Simulation summary

At the r2SCAN+rVV10 level, C6H6N2O2S (P21/c) shows an energy separation between the two highest valence bands of 0.00 eV.
At the r2SCAN meta-GGA level, PtAg$_6$Au$_5$ (C2/m) shows an imaginary part of the interband dielectric function at 3 eV of 6.2 and an imaginary part of the interband dielectric function at 5 eV of 4.7.
At the r2SCAN meta-GGA level, CoRh$_5$Zn$_4$ (P4/mmm) shows a shear modulus of elasticity of 84.6 GPa, a Young's modulus of 223 GPa, a Poisson ratio of 0.32, a crystallographic density D$_x$ of 10.5 g cm⁻³, a bulk modulus −V(∂P/∂V) of 201 GPa and an elastic anisotropy (universal index) of 0.82.
According to r2SCAN+rVV10, In$_5$IBr$_4$ (C2/m) has an energy above the hull (EAH) of 63 meV/atom, an E$_{coh}$ of 2.70 eV atom⁻¹, a crystallographic density D$_x$ of 5.07 g cm⁻³ and a formation energy with SOC of -0.624 eV atom⁻¹.